Simulation summary

Q: What does r²SCAN+U+rVV10 give for MgMnIn2Br6 (space group #2)?
A: The formation energy from the elements is -1.1 eV per atom.

Task: estimate the r²SCAN+rVV10 result for K2TlBi (space group #57).
Answer: formation energy from the elements -0.4 eV per atom

Q: What does r²SCAN+rVV10 give for RbTl2SnBr5 (space group #63)?
A: The formation energy from the elements is -1.1 eV per atom.

Task: estimate the DFT-r2SCAN result for BaYb2Mo4O16 (space group #15).
Answer: formation energy from the elements -2.6 eV per atom

Task: estimate the DFT-r2SCAN result for V4Mn2Ga3C3 (space group #15).
Answer: formation energy from the elements -0.4 eV per atom

Q: What does r²SCAN+rVV10 give for CsErZnTe3 (space group #63)?
A: The formation energy from the elements is -1.3 eV per atom.

Q: What does DFT-r2SCAN give for Sr4ZnSi3 (space group #25)?
A: The formation energy from the elements is -0.5 eV per atom.

Task: estimate the r²SCAN+U result for InGeWO6 (space group #102).
Answer: formation energy from the elements -2.0 eV per atom

Task: estimate the DFT-r2SCAN result for Co2Rh2Ir3 (space group #12).
Answer: formation energy from the elements 0.0 eV per atom

Q: What does DFT-r2SCAN give for Ti3Mn2Al (space group P4/mmm)?
A: The formation energy from the elements is -0.2 eV per atom.

Q: What does DFT-r2SCAN give for K3LaBi2O6 (space group P-3m1)?
A: The formation energy from the elements is -2.0 eV per atom.

Q: What does DFT-r2SCAN give for RuRh2 (space group #139)?
A: The formation energy from the elements is 0.0 eV per atom.